Q: What does HSE06 give for V<sub>6</sub>BC<sub>3</sub> (C2/m) (remark: doubtful: it includes the strain energy of another functional's geometry)?
A: The mixing energy relative to V<sub>3</sub>C<sub>2</sub> and V<sub>3</sub>B<sub>2</sub> in the Cmcm structure is 47.47 meV atom⁻¹.